Calculated properties

1. Ti4NO (I4_1md, No. 109): DFT-PBEsol lowest q = 0 optical phonon frequency ν_opt (minus sign if imaginary) 45.46 1/cm